First-principles data

Q: What does GGA-PBE give for Ga3PAs2(010) surface [Imm2] (6.0 Å thick layer)?
A: The γ_surf is 0.62 J m-2.

In the lab, ZrO2 (monoclinic, P21/c) shows a mean surface energy of 2.9 J/m² (surface enthalpy, hydrated surface, averaged over facets, calorimetry on nanoparticles).
Q: What does PET-OMat-S (machine-learned potential) give for monoclinic zirconia(001) surface [P21/c] (10.3 Å thick layer) (remark: doubtful)?
A: The γ_surf is 1.23 J m-2.

Task: estimate the RPBE result for strontium zirconate(001) surface [Pnma] (5.8 Å thick layer) (remark: doubtful: it includes the strain energy of another functional's geometry).
Answer: γ_surf 0.90 J m-2

Q: What does r²SCAN give for Fe3CoPdNi(010) surface [Cm] (7.2 Å thick layer) (remark: doubtful: it includes the strain energy of another functional's geometry)?
A: The γ_surf is 2.26 J m-2.